First-principles data

At the SCAN level, MgSn2S2Se in I4/mmm shows an electron effective mass of 0.30 mₑ.
At the DFT (PBEsol) level, ordered ZnS0.25Se0.25Te0.5 in P3m1 shows an electron effective mass of 0.10 mₑ.
According to DFT (PBEsol), sodium lithium telluride (NaLi$_3$Te$_2$) in P$\bar{4}$m2 (remark: doubtful) has an electron effective mass of 0.41 mₑ.
At the WC level, barium calcium molybdenum oxide (BaCaMo$_2$O$_8$) in I$\bar{4}$ shows an electron effective mass of 2.33 mₑ.
At the r²SCAN+D3(BJ)-ATM level, K$_3$Na$_3$SbAs$_2$H$_3$ in R3 shows an electron effective mass of 0.26 mₑ.
At the r2SCAN meta-GGA level, In$_3$Al$_2$P$_4$As in Imm2 shows an electron effective mass of 0.16 mₑ.
According to TASK, BaSrB$_2$S$_5$ in P1 (remark: doubtful) has an electron effective mass of 1.94 mₑ.
According to MGGAC, cesium potassium sodium selenide (CsKNa$_2$Se$_2$) in P4mm has an electron effective mass of 0.32 mₑ.
According to r2SCAN meta-GGA, GaAl$_2$P$_2$Sb in I$\bar{4}$m2 has an electron effective mass of 0.35 mₑ.
At the DFT-LDA level, Sr$_4$MgCdP$_2$As$_2$ in Pm shows an electron effective mass of 0.28 mₑ.
At the r2SCAN meta-GGA level, magnesium mercury telluride (MgHgTe$_2$) in P3m1 shows an electron effective mass of 0.07 mₑ.
According to r²SCAN+D3(BJ), K2PF5 in I4mm has an electron effective mass of 1.04 mₑ.
At the vdW-DF3-opt2 level, HfZrTi$_2$Ni$_4$Ge$_4$ in Pm (remark: doubtful) shows an electron effective mass of 0.78 mₑ.
At the SCAN+rVV10 level, indium zinc zirconium nitride (In$_2$ZnZrN$_4$) in Pm shows an electron effective mass of 0.20 mₑ.
According to mBJ, PbHgSSe in P3m1 (remark: doubtful) has an electron effective mass of 0.24 mₑ.
At the HSE06 hybrid DFT level, Mg$_2$Si$_2$P$_3$As in C2 shows an electron effective mass of 0.34 mₑ.